wolframite-type GaTaO4 by DFT (r2SCAN) => C11 335 GPa, C12 178 GPa, C13 175 GPa, C22 340 GPa, C23 138 GPa, C33 382 GPa